First-principles data

eta-W3Fe3C / revTPSS / formation energy -0.1 eV/atom
Ca2NiB in P-6m2 / r2SCAN meta-GGA / formation energy -0.1 eV/atom
UB12 in Fm-3m / r2SCAN+rVV10 / formation energy -0.3 eV/atom; vs expt.: formation enthalpy -103.5 kcal/mol, or -0.3452 eV/atom (298 K)
YSc2Sb in Cmcm, orthorhombic / r2SCAN+rVV10 / formation energy -0.8 eV/atom
Tl2NbOF5 in I4mm / HSE06+D3 / formation energy -2.6 eV/atom
Mg2HfN2 in P-3m1, trigonal / r2SCAN+rVV10 / formation energy -1.3 eV/atom
La8Ir24ZnGa15 in Cmm2 / r2SCAN meta-GGA / formation energy -0.7 eV/atom
La2Th2Ir6O19 in C2, monoclinic / r2SCAN meta-GGA / formation energy -2.0 eV/atom
Ca23CuF48 in Cmmm, orthorhombic / HSE06 hybrid DFT / formation energy -4.0 eV/atom
Ti6Ni7Ga16 in Fm-3m, cubic / r2SCAN meta-GGA / formation energy -0.5 eV/atom
NiPo in P63/mmc / r2SCAN meta-GGA / formation energy 0.0 eV/atom
TlAlF4 in P4/mbm, tetragonal / r2SCAN+rVV10 / formation energy -3.3 eV/atom
Ru3Pt in P-6m2, hexagonal / r2SCAN meta-GGA / formation energy 0.0 eV/atom
LiLa8Zn7C8 in Cm, monoclinic / r2SCAN meta-GGA / formation energy -0.3 eV/atom
Ti3MoGa2 in P-3m1, trigonal / r2SCAN meta-GGA / formation energy -0.5 eV/atom
Ti2In2N in R-3m, rhombohedral / r2SCAN+rVV10 / formation energy -1.0 eV/atom
Ag2HgSnTe2S2 in P1, triclinic / r2SCAN+rVV10 / formation energy -0.2 eV/atom
CdZn7In8P8S8 in P1 / HSE06 hybrid DFT / formation energy -0.6 eV/atom
Ba7Sr5Mo4N16 in P21 / HSE06 hybrid DFT / formation energy -0.9 eV/atom
Ta5Au in Cmmm, orthorhombic / r2SCAN meta-GGA / formation energy 0.0 eV/atom
Y3InO6 in P1, triclinic / r2SCAN meta-GGA / formation energy -3.3 eV/atom
Cd5Te4Se in P3m1 / r2SCANh / formation energy -0.6 eV/atom
RhGeTe4 in C2/m / r2SCAN+rVV10 / formation energy -0.2 eV/atom
Mg4CdAl3Cr4S16 in P2/m, monoclinic / HSE06 hybrid DFT / formation energy -1.2 eV/atom
HoTh2Si2 in P4/mbm, tetragonal / r2SCAN meta-GGA / formation energy -0.7 eV/atom
RbSr2As5 in Cmc21, orthorhombic / r2SCAN+rVV10 / formation energy -0.8 eV/atom
CsSb2F7 in C2/c, monoclinic / r2SCAN+rVV10 / formation energy -2.7 eV/atom
LiGaPo2 in I-42d, tetragonal / r2SCAN+rVV10 / formation energy -0.5 eV/atom
Ti2SnO6 in Pbcn, orthorhombic, without spin polarization / r2SCAN meta-GGA / formation energy -2.8 eV/atom
Ba8Sr8ZrTi15O48 in I4mm, tetragonal / r2SCANh / formation energy -3.5 eV/atom
SnSi26C27 in F-43m, cubic / r2SCANh / formation energy -0.3 eV/atom
CsSmCdTe3 in Cmcm, orthorhombic / r2SCAN+rVV10 / formation energy -1.3 eV/atom